First-principles data

monoclinic hafnium oxide, aluminum-fluorine pair (Al_{Hf}–F_{O}), charge +1, spin 1/2, on the O site with 3 Hf at a mean 2.08 Å, about C1 symmetry, nucleus: O with 3 Hf at 2.12 to 2.21 Å and 1 O at 2.40 Å, with the most spin by r²SCAN on HSE06 geometries (remark: a lower, rearranged state exists) → oxygen-17 quadrupole coupling constant (QCC) -9.96 MHz, atomic spin population (Voronoi partitioning) 0.630 electrons
α-quartz silica in P3221, no. 154, carbon-copper pair (C_{Si}–Cu_{i}), charge +2, spin 1/2, about C1 symmetry, nucleus: O with 2 Si at 1.63 to 1.65 Å, 2.41 Å from the atom with the most spin by r²SCAN on HSE06 geometries → oxygen-17 quadrupole coupling constant (QCC) -4.41 MHz, atomic spin population (Voronoi partitioning) 0.033 electrons